At the HISS level, V_Ge near the SiO2/Si0.5Ge0.5(001) interface with Si0.5Ge0.5 coherently strained to Si (3.7 Å into the Si0.5Ge0.5 from interface 1, at a site bonded to 1 Ge + 3 Si, Fermi level at the VBM of Si0.5Ge0.5, against Ge) (remark: one site in one model; not checked against measurements) shows a formation energy, charge state 0 of 2.58 eV, a formation energy, charge state -1 of 3.36 eV and a formation energy, charge state -2 of 4.41 eV.
According to optB88-vdW//rev-vdW-DF2, atomic Ni adsorbed on Ni-terminated δ-Ni2Si(100) (axes b < a < c) precovered with 1.9 PF3 per nm² (1.05 nm² cell) (remark: the same calculation in rev-vdW-DF2 missed its lab check on clean surfaces) has an E_form relative to bulk Ni of 0.04 eV and an adsorption energy penalty vs. the clean surface (positive = weaker binding) of 0.02 eV.
According to optB88-vdW//rev-vdW-DF2, CH3NC(CH2)N adsorbate on Al/Cu-terminated η2-CuAl(001) slab (axes b < c < a) (remark: the same calculation in rev-vdW-DF2 missed its lab check) has an E_form (ref. CH4(g), NH3(g), H2(g)) of 1.80 eV.
According to HSE06 (relaxed in HSE06), an interstitial O2 molecule in amorphous In-Ga-Zn oxide (In:Ga:Zn = 2:1:3) (at a site beside a void where it rests at charge 0 as a triplet O2 molecule, with O bonded to Zn at 2.36 Å, Zn at 2.43 Å, and O bonded to Zn at 2.20 Å, Fermi level at the conduction band minimum, against O2 gas) (remark: a learned potential made the glass; not checked against measurements, and a related check on crystals missed; without dispersion; one site in one model; includes a lasting rearrangement of the glass) has a formation energy of the defect in the -2 charge state of 0.31 eV.
At the r2SCAN+rVV10//rev-vdW-DF2 level, OH adsorbed on the AlCl-precovered (6.6 nm⁻²), Al/Co-terminated CoAl(110) surface (0.91 nm² cell) (remark: the same calculation in rev-vdW-DF2 missed its lab check on clean surfaces; the slab's lower magnetic state isn't used) shows an E_form using H2O gas and H2 gas as references of -0.84 eV and an adsorption energy penalty vs. the clean surface (positive = weaker binding) of 0.24 eV.
According to optB88-vdW//rev-vdW-DF2, OH adsorbed on Mo(321) precovered with 10.8 F per nm² (1.11 nm² cell) (remark: the same calculation in rev-vdW-DF2 missed its lab check on clean surfaces) has an E_form using H2O gas and H2 gas as references of -1.05 eV and an adsorption energy penalty vs. the clean surface (positive = weaker binding) of 0.81 eV.
According to HISS, In substituting for Hf near the a-HfO2/a-InGa3Zn2O8 interface (0.4 Å into the amorphous HfO2 from interface 1, at a site bonded to 6 O, Fermi level at the VBM of amorphous InGa3Zn2O8, against tetragonal In and hcp Hf) (remark: one site in one model; a hybrid's energy for a metal is a doubtful reference; not checked against measurements) has a formation energy, charge state 0 of 7.93 eV and a formation energy, charge state -1 of 9.81 eV.
At the r2SCAN+rVV10//rev-vdW-DF2 level, adsorbed O atom on O-precovered Ir(211), precoverage 5.5 × 10¹⁴ cm⁻² (1.09 nm² cell) (remark: the same calculation in rev-vdW-DF2 missed its lab check on clean surfaces) shows an E_form using H2O gas and H2 gas as references of 1.01 eV and an adsorption energy penalty vs. the clean surface (positive = weaker binding) of 1.24 eV.